Calculated properties

Within PBEsol, PdSi₄Ti₂W (space group Pm, No. 6) is found to have a mean distance from the Pd site to its 3 nearest neighbours of 2.451 Å.